Crystal, Symmetry, Case, Method, Remark, Result
polar orthorhombic (Pca21) ZrO2 with Nd on 6.25% of the cation sites and compensating vacancies on 1.56% of the O sites, -, "clamped to the polar phase's (001) plane at 0% biaxial strain, in its own lowest orientation, one quasi-random Zr30Nd2O63 cell", PBEsol, not checked against measurements, minimum pseudocubic lattice parameter 5.073 Å; middle pseudocubic lattice parameter 5.110 Å; pseudocubic long-axis length 5.279 Å
CN* → C* + N* on Ni/Si-terminated NiSi(111), -, -, rev-vdW-DF2, -, ZPE correction to the forward barrier -0.06 eV
"1L Ga2SeTe2 (α-In2Se3 prototype, bottom→top Se-Ga-Te-Ga-Te)", -, "the polar form is the one with its fourfold metal below, lowest form kept from a search in a 1×2 cell, on the polar form's lattice, space group P1", r2SCAN+rVV10, "not checked against measurements; rough, as the gap is nearly or fully closed; the polar form is unstable; only roughly relaxed, and may have returned to the polar or another known form", magnitude of the potential step across it 1.18 V; height difference h between the uppermost and lowermost atomic planes 7.23 Å
α-quartz GeO2, P3121, Co on Ge's site, r²SCAN, this charge state isn't settled, Co–O nearest-neighbour bond length for charge -1 1.83 Å; magnitude of the Co displacement from its lattice site for defect charge -1 0.06 Å; Co–O nearest-neighbour bond length for charge -2 1.93 Å; magnitude of the Co displacement from its lattice site for defect charge -2 0.11 Å